W2GaLiO8 (P2/c)
functional: r²SCAN
W rms displacement from equilibrium along a, ⟨u_a²⟩^(1/2), at 298 K: 0.068 Å
W rms displacement from equilibrium along b, ⟨u_b²⟩^(1/2), at 298 K: 0.061 Å
rms vibrational amplitude of tungsten in the c direction at 298 K: 0.056 Å
O rms displacement from equilibrium along a, ⟨u_a²⟩^(1/2), at 298 K: 0.080 Å
O rms displacement from equilibrium along b, ⟨u_b²⟩^(1/2), at 298 K: 0.081 Å
rms vibrational amplitude of oxygen in the c direction at 298 K: 0.076 Å

CaTiS3O12 (R3c)
functional: r²SCAN
rms vibrational amplitude of oxygen in the c direction at 298 K: 0.129 Å
square root of the mean-square displacement (MSD) of O along an axis normal to c at 298 K: 0.128 Å

ZnGaAlTe4 (I-4)
functional: r²SCAN+rVV10
rms vibrational amplitude of tellurium in the c direction at 298 K: 0.107 Å
square root of the mean-square displacement (MSD) of Te along an axis normal to c at 298 K: 0.108 Å

RhCa2BaO5 (Immm)
functional: r²SCAN
Ba rms displacement from equilibrium along a, ⟨u_a²⟩^(1/2), at 298 K: 0.088 Å
Ba rms displacement from equilibrium along b, ⟨u_b²⟩^(1/2), at 298 K: 0.078 Å
rms vibrational amplitude of barium in the c direction at 298 K: 0.087 Å
Ca rms displacement from equilibrium along a, ⟨u_a²⟩^(1/2), at 298 K: 0.079 Å
Ca rms displacement from equilibrium along b, ⟨u_b²⟩^(1/2), at 298 K: 0.074 Å
rms vibrational amplitude of calcium in the c direction at 298 K: 0.067 Å

Tb(SO4)F·H2O (P21/c)
functional: r²SCAN
F rms displacement from equilibrium along a, ⟨u_a²⟩^(1/2), at 298 K: 0.108 Å
F rms displacement from equilibrium along b, ⟨u_b²⟩^(1/2), at 298 K: 0.088 Å
rms vibrational amplitude of fluorine in the c direction at 298 K: 0.104 Å

La2Mo3O12 (C2/c)
functional: r²SCAN
O rms displacement from equilibrium along a, ⟨u_a²⟩^(1/2), at 298 K: 0.116 Å
O rms displacement from equilibrium along b, ⟨u_b²⟩^(1/2), at 298 K: 0.121 Å
rms vibrational amplitude of oxygen in the c direction at 298 K: 0.116 Å

Cd2P3I (C2/c)
functional: r²SCAN
I rms displacement from equilibrium along a, ⟨u_a²⟩^(1/2), at 298 K: 0.108 Å
I rms displacement from equilibrium along b, ⟨u_b²⟩^(1/2), at 298 K: 0.098 Å
rms vibrational amplitude of iodine in the c direction at 298 K: 0.168 Å

PdF5 (C2/c)
functional: r²SCAN+rVV10
Pd rms displacement from equilibrium along a, ⟨u_a²⟩^(1/2), at 298 K: 0.112 Å
Pd rms displacement from equilibrium along b, ⟨u_b²⟩^(1/2), at 298 K: 0.112 Å
rms vibrational amplitude of palladium in the c direction at 298 K: 0.079 Å
F rms displacement from equilibrium along a, ⟨u_a²⟩^(1/2), at 298 K: 0.145 Å
F rms displacement from equilibrium along b, ⟨u_b²⟩^(1/2), at 298 K: 0.141 Å
rms vibrational amplitude of fluorine in the c direction at 298 K: 0.129 Å

CsP7 (Pbcm)
functional: r²SCAN+rVV10
Cs rms displacement from equilibrium along a, ⟨u_a²⟩^(1/2), at 298 K: 0.158 Å
Cs rms displacement from equilibrium along b, ⟨u_b²⟩^(1/2), at 298 K: 0.186 Å
rms vibrational amplitude of cesium in the c direction at 298 K: 0.165 Å
P rms displacement from equilibrium along a, ⟨u_a²⟩^(1/2), at 298 K: 0.159 Å
P rms displacement from equilibrium along b, ⟨u_b²⟩^(1/2), at 298 K: 0.162 Å
rms vibrational amplitude of phosphorus in the c direction at 298 K: 0.121 Å

FeNi2BiO6 (R3)
functional: r²SCAN+U
rms vibrational amplitude of oxygen in the c direction at 298 K: 0.077 Å
square root of the mean-square displacement (MSD) of O along an axis normal to c at 298 K: 0.071 Å

Fe11O12 (P-1)
functional: r²SCAN+U
Fe rms displacement from equilibrium along a, ⟨u_a²⟩^(1/2), at 298 K: 0.073 Å
Fe rms displacement from equilibrium along b, ⟨u_b²⟩^(1/2), at 298 K: 0.072 Å
rms vibrational amplitude of iron in the c direction at 298 K: 0.073 Å
O rms displacement from equilibrium along a, ⟨u_a²⟩^(1/2), at 298 K: 0.077 Å
O rms displacement from equilibrium along b, ⟨u_b²⟩^(1/2), at 298 K: 0.075 Å
rms vibrational amplitude of oxygen in the c direction at 298 K: 0.077 Å

AlSiS3 (P-31m)
functional: r²SCAN+rVV10
rms vibrational amplitude of aluminum in the c direction at 298 K: 0.123 Å
square root of the mean-square displacement (MSD) of Al along an axis normal to c at 298 K: 0.084 Å
rms vibrational amplitude of silicon in the c direction at 298 K: 0.107 Å
square root of the mean-square displacement (MSD) of Si along an axis normal to c at 298 K: 0.077 Å
rms vibrational amplitude of sulfur in the c direction at 298 K: 0.112 Å
square root of the mean-square displacement (MSD) of S along an axis normal to c at 298 K: 0.082 Å

Sr6Sb2AsP (P21/c)
functional: r²SCAN+rVV10
As rms displacement from equilibrium along a, ⟨u_a²⟩^(1/2), at 298 K: 0.111 Å
As rms displacement from equilibrium along b, ⟨u_b²⟩^(1/2), at 298 K: 0.103 Å
rms vibrational amplitude of arsenic in the c direction at 298 K: 0.111 Å
P rms displacement from equilibrium along a, ⟨u_a²⟩^(1/2), at 298 K: 0.110 Å
P rms displacement from equilibrium along b, ⟨u_b²⟩^(1/2), at 298 K: 0.102 Å
rms vibrational amplitude of phosphorus in the c direction at 298 K: 0.113 Å

K2LiVO4 (C2/m)
functional: r²SCAN
K rms displacement from equilibrium along a, ⟨u_a²⟩^(1/2), at 298 K: 0.138 Å
K rms displacement from equilibrium along b, ⟨u_b²⟩^(1/2), at 298 K: 0.146 Å
rms vibrational amplitude of potassium in the c direction at 298 K: 0.121 Å
Li rms displacement from equilibrium along a, ⟨u_a²⟩^(1/2), at 298 K: 0.129 Å
Li rms displacement from equilibrium along b, ⟨u_b²⟩^(1/2), at 298 K: 0.111 Å
rms vibrational amplitude of lithium in the c direction at 298 K: 0.122 Å

MnTiS3O12 (R3c)
functional: r²SCAN+U
rms vibrational amplitude of manganese in the c direction at 298 K: 0.092 Å
square root of the mean-square displacement (MSD) of Mn along an axis normal to c at 298 K: 0.099 Å
rms vibrational amplitude of titanium in the c direction at 298 K: 0.066 Å
square root of the mean-square displacement (MSD) of Ti along an axis normal to c at 298 K: 0.076 Å
rms vibrational amplitude of sulfur in the c direction at 298 K: 0.076 Å
square root of the mean-square displacement (MSD) of S along an axis normal to c at 298 K: 0.087 Å

NbLaO4 (P2/c)
functional: r²SCAN
O rms displacement from equilibrium along a, ⟨u_a²⟩^(1/2), at 298 K: 0.084 Å
O rms displacement from equilibrium along b, ⟨u_b²⟩^(1/2), at 298 K: 0.086 Å
rms vibrational amplitude of oxygen in the c direction at 298 K: 0.087 Å